DFT results

Within r²SCAN+rVV10, a Pca2_1 ZrO2 (111) slab in vacuum (5 cation layers) (polar axis: c, surface substitution: one O by 2 F, substitutions per face: 1, cell area: 46 Å²) (remark: not checked against measurements; it may have no barrier to the lower form; only metastable) is found to have a mean cation q_Bader (cation layer 1 from the +P face) of 2.68 e, a mean cation q_Bader (cation layer 2 from the +P face) of 2.68 e, a mean cation q_Bader (cation layer 3 from the +P face) of 2.68 e, a mean cation q_Bader (cation layer 4 from the +P face) of 2.68 e and a mean cation q_Bader (cation layer 5 from the +P face) of 2.68 e.
a free-standing (-101) film of 8 cation layers cut from monoclinic (P21/c) Hf0.5Zr0.5O2 (Hf and Zr in alternate planes, 2×1 cell, bare) was studied in r²SCAN+rVV10 (remark: not checked against measurements), where its mean cation Bader charge QB in cation layer 1 from the surface, averaged over the upper and lower faces equals 2.58 e, its mean cation Bader charge QB in cation layer 2 from the surface, averaged over the upper and lower faces equals 2.65 e, its mean cation Bader charge QB in cation layer 3 from the surface, averaged over the upper and lower faces equals 2.66 e and its mean cation Bader charge QB in cation layer 4 from the surface, averaged over the upper and lower faces equals 2.67 e.
Within r²SCAN+rVV10, a Pca2_1 HfO2 (100) slab in vacuum (6 cation layers) (c as the polar axis, biaxial strain of -1.5%, no adsorbates) (remark: not checked against measurements) is found to have a mean cation Bader charge QB in cation layer 1 from the surface, averaged over the upper and lower faces of 2.58 e, a mean cation Bader charge QB in cation layer 2 from the surface, averaged over the upper and lower faces of 2.65 e and a mean cation Bader charge QB in cation layer 3 from the surface, averaged over the upper and lower faces of 2.65 e.
Within r²SCAN+rVV10, the 5-cation-layer free-standing (001) slab of C2/m θ-Al2O3 (pristine surface, indexed using lattice parameters 11.8, 2.9 and 5.6 Å) (remark: not checked against measurements) is found to have a ⟨q_Bader⟩ of cations in cation layer 1 (numbered from the higher-E_vac side) of 2.48 e, a ⟨q_Bader⟩ of cations in cation layer 2 (numbered from the higher-E_vac side) of 2.50 e, a ⟨q_Bader⟩ of cations in cation layer 3 (numbered from the higher-E_vac side) of 2.50 e, a ⟨q_Bader⟩ of cations in cation layer 4 (numbered from the higher-E_vac side) of 2.50 e and a ⟨q_Bader⟩ of cations in cation layer 5 (numbered from the higher-E_vac side) of 2.48 e.
free-standing rs-MgO(210) (bulk space group Fm-3m, thickness of 5 cation layers) (pristine surface) was studied in r²SCAN+rVV10 (remark: not checked against measurements), where its mean cation Bader charge QB in cation layer 1 from the surface, averaged over the upper and lower faces equals 1.66 e, its mean cation Bader charge QB in cation layer 2 from the surface, averaged over the upper and lower faces equals 1.66 e and its mean cation Bader charge QB in cation layer 3 from the surface, averaged over the upper and lower faces equals 1.67 e.
an unsupported (11-20) nanosheet of 10 cation layers taken from the wurtzite polymorph of ZnO (P6_3mc) (pristine surface) was studied in r²SCAN+rVV10 (remark: not checked against measurements), where its mean cation Bader charge QB in cation layer 1 from the surface, averaged over the upper and lower faces equals 1.22 e, its mean cation Bader charge QB in cation layer 2 from the surface, averaged over the upper and lower faces equals 1.26 e, its mean cation Bader charge QB in cation layer 3 from the surface, averaged over the upper and lower faces equals 1.26 e, its mean cation Bader charge QB in cation layer 4 from the surface, averaged over the upper and lower faces equals 1.27 e and its mean cation Bader charge QB in cation layer 5 from the surface, averaged over the upper and lower faces equals 1.27 e.
Within r²SCAN+rVV10, a substrate-free alpha-Ga2O3 film (R-3c corundum) with (0001) orientation and 10 layers of cations (pristine surface, indexed using lattice parameters 5.0, 5.0 and 13.4 Å) (remark: not checked against measurements) is found to have a mean cation Bader charge QB in cation layer 1 from the surface, averaged over the upper and lower faces of 1.91 e, a mean cation Bader charge QB in cation layer 2 from the surface, averaged over the upper and lower faces of 1.98 e, a mean cation Bader charge QB in cation layer 3 from the surface, averaged over the upper and lower faces of 1.97 e, a mean cation Bader charge QB in cation layer 4 from the surface, averaged over the upper and lower faces of 1.98 e and a mean cation Bader charge QB in cation layer 5 from the surface, averaged over the upper and lower faces of 1.98 e.
Within r²SCAN+rVV10, a free-standing (110) film of 3 cation layers cut from rutile (P42/mnm) TiO2 (bare) (remark: not checked against measurements) is found to have a mean cation Bader charge QB in cation layer 1 from the surface, averaged over the upper and lower faces of 2.32 e and a mean cation Bader charge QB in cation layer 2 from the surface, averaged over the upper and lower faces of 2.35 e.